Simulation summary

At the r2SCAN level, LiBaPu₂N₄ (Cmcm, #63) shows a cell volume per atom of 14.9 Å³ per atom.
According to r2SCAN+rVV10, Cs₂FeMoS₄ (Fddd, #70) has a cell volume per atom of 29.4 Å³ per atom.